First-principles data

reaction Ir(EtCp)(cod)* → Ir(cyclo[C(CHCH3)CHCHCHCH])(cod)* + H* on Al/Ir-terminated IrAl(110), cod: 1,5-cyclooctadiene
functional: rev-vdW-DF2
carbon-hydrogen distance in the activated complex (bond being broken): 1.51 Å
abs(ν_imag) at the TS, rigid slab: 771 cm⁻¹
net adsorbate charge at the transition state from Bader analysis: 0.06 e
ZPE(TS) − ZPE(reactant state): -0.10 eV

the gas-phase dissociation SiCl3(O2CH) → SiCl3 + O2CH
functional: B2GP-PLYP-D3(BJ)//ωB97X-D3(BJ)
remark: not checked against measurements
dissociation energy at 0 K: 5.15 eV

bare amorphous HfO2 surface, reaction Hf(NMe2)4 → Hf(NMe2)3* + NMe2* (Hf(NMe2)4 = tetrakis(dimethylamido)hafnium), 1.19 nm² cell
functional: r2SCAN+rVV10
remark: one patch of a glass that a learned potential made; other bonds change too
dTS(Hf–O) of the bond formed in the reaction: 1.96 Å
dTS(N–Hf) of the bond formed in the reaction: 2.13 Å
Hf–N separation at the saddle point for the bond that breaks: 3.09 Å
lower limit on the imaginary-mode wavenumber at the TS: 75 cm⁻¹
zero-point energy correction to the transition-state energy relative to the separated reactants: 0.13 eV

W(CO)6 adsorbed on the bare (111) facet of Rh, coverage 1.01 per nm², reacted: split into WC4O4 (on Rh) and 2 × CO (on Rh), 2 W-C bonds opened
functional: vdW-DF2
remark: the same calculation in r2SCAN+rVV10 missed its lab check; other products may be lower
E_ads for reactive adsorption from the gas phase (negative if exothermic): -2.01 eV

4H-SiC, Er at the C position, 4H, C k site, +3 charge state, off-center Er, resembling a vacancy–interstitial pair, free-carrier scattering neglected, defect concentration 1×10²⁰ cm⁻³
functional: PBEsol (partly with r2SCAN force constants) + T-matrix and Boltzmann transport
remark: the same calculation in r2SCAN missed its lab check on dopants that give free carriers; the defect's scattering is probably a little low; from a small supercell, whose images affect the defect strongly; sensitive to a small gap between the defect's levels
mean inverse phonon lifetime at 2 THz from defect-induced force-constant changes alone: 0.79 ns⁻¹
mean inverse phonon lifetime at 3 THz from defect-induced force-constant changes alone: 5.8 ns⁻¹
mean inverse phonon lifetime at 4 THz from defect-induced force-constant changes alone: 110 ns⁻¹
mean inverse phonon lifetime at 6 THz from defect-induced force-constant changes alone: 180 ns⁻¹
mean inverse phonon lifetime at 8 THz from defect-induced force-constant changes alone: 230 ns⁻¹
mean inverse phonon lifetime at 12 THz from defect-induced force-constant changes alone: 240 ns⁻¹

I loss from SnCl3I⁺ to give SnCl3⁺ in the gas phase
functional: ωB97M-V//ωB97X-D3(BJ)
remark: not checked against measurements
dissociation energy at 0 K: 1.17 eV

gas-phase dissociative ionization e⁻ + MoO2Cl(OtBu) → MoOCl(OtBu) + O⁺ + 2 e⁻
functional: B2GP-PLYP-D3(BJ)//ωB97X-D3(BJ)
remark: not checked against measurements
thermochemical threshold at 0 K: 20.32 eV

SiH2I(ads) → SiH2(ads) + I(ads) on Si-terminated IrSi(011) (axes b < a < c)
functional: rev-vdW-DF2
remark: not checked against measurements
reaction energy for separately adsorbed reactants and products: -0.19 eV

aluminum substituting for gallium together with added hydrogen near the amorphous SiO2/amorphous InGaZnO4 interface, 2.6 Å into the amorphous InGaZnO4 from interface 1
functional: HISS
remark: one site in one model; not checked against measurements
energy of reaction for passivation, atoms referenced to H2 molecules, Fermi energy at midgap of a-InGaZnO4 (negative = exothermic): -2.13 eV

N in place of O at the 180° domain wall on (100) in polar orthorhombic (Pca21) HfO2, with the tetragonal pattern kept and the polar layers in register, charge -1, defect at (0.25, 0.25, 0.25) of the non-polar parent's cell, 4-fold O site, one defect per 51 Å² of wall, wall moving with oxygen staying in its cation tetrahedron
functional: HSE06 on r2SCAN+rVV10 geometries
remark: not checked against measurements; the fixed cell favours places midway through a step; depends on the cell's width; uncorrected for its images' field, which can attract the wall
migration barrier for the domain-wall step through the defect, easier direction: 0.374 eV
barrier to the wall stepping through the defect in the less favourable direction: 0.376 eV
highest overall energy barrier for domain-wall motion past the defect in the easier direction: 0.422 eV
overall barrier to wall passage through the defect, higher-barrier direction: 0.464 eV

interstitial O in amorphous Ga-Zn oxide (Ga:Zn = 5:1), charge -1, with O bonded to Ga at 1.86 Å, Ga at 1.89 Å, Zn at 1.93 Å
functional: DFT (r2SCAN)
remark: a learned potential made the glass
net Bader charge of that oxygen atom: -1.29 e

gaseous IrO(OH)2, name: dihydroxooxoiridium
functional: CCSD(T)//ωB97X-D3(BJ)
remark: not checked against measurements
vertical ionisation energy (VIE): 9.30 eV
adiabatic IE: 9.17 eV
E(neutral) − E(anion) with both at the neutral equilibrium geometry: 1.41 eV

an O vacancy holding one H in amorphous InGaZnO4, charge -1, with H bonded to Ga at 1.56 Å, and 2.81 Å from the nearest O
functional: DFT (r2SCAN)
remark: a learned potential made the glass; this method's wavenumbers just missed their lab check
highest harmonic vibrational frequency of H: 1889 cm⁻¹
QTAIM charge of H: -0.40 e

Ge (Fd-3m), Sn on Ge's site at the coherent twin boundary on (111), charge 0, relative to its site in the bulk
functional: PBEsol on rescaled r2SCAN geometries (VASP)
remark: not checked against measurements
relative energy of the site with local hexagonal stacking at a distance of 1.2 Å from the middle of the fault: -0.027 eV
E_site at d = 2.1 Å from the fault center (cubic layer): -0.012 eV

second intermediate in the aqueous cleavage of the Si-O bond of SiF3-OSi(OH)3 (a cluster model of SiO2) by water (helped by H3PO4), 3 further explicit waters, etchant at 1 mol/L, associative path; at this point: adduct
functional: ωB97M-V/SMD//B3LYP-D4
Si(central)–O(leaving) Wiberg index: 0.57
q_IAO(central Si): 1.97 e
IAO partial charge of the leaving oxygen atom: -1.03 e

two-step (AB) thermal ALD of Mo on single-crystal Mo(110), A = MoI4, B = SiH(CH3)3, doses: 10 Pa for 2 s then 100 Pa for 10 s, with 5 s purges
functional: a mean-field microkinetic model on RPBE//rev-vdW-DF2 (worse than guessing on published processes)
remark: this model missed its lab check; saturation is unsure, as dense layers rebuild the surface; no growth of Mo, with solid C favoured; that may be false, as this functional puts deposition too far uphill
net growth per cycle (GPC) of Mo at 300 °C: 0.00 atoms/nm²
net growth per cycle (GPC) of Mo at 400 °C: 0.00 atoms/nm²